Simulation summary

We ran a mean-field microkinetic model on RPBE//rev-vdW-DF2 (worse than guessing on published processes) on AB-type thermal ALD of Rh on Rh(111) (A = Rh(EtCp)(chd), B = N2O) (doses: 10 Pa for 2 s then 100 Pa for 10 s, with 5 s purges, chd: 1,3-cyclohexadiene) (remark: this model missed its lab check; the model has no sink for the precursor's carbon, so any that stays limits growth; no growth of Rh; that may be false, as this functional puts deposition too far uphill) and found that its net Rh growth per cycle (100 °C) is 0.00 atoms/nm², its net Rh growth per cycle (200 °C) is 0.00 atoms/nm², its net Rh growth per cycle (300 °C) is 0.00 atoms/nm² and its net Rh growth per cycle (400 °C) is 0.00 atoms/nm².